First-principles data

Tl2HF, two-dimensional crystal by MS2 (remark: doubtful: the cell and its end members may not have kept one structure) -> mixing energy relative to isostructural TlF and TlH sheets 10.43 meV/atom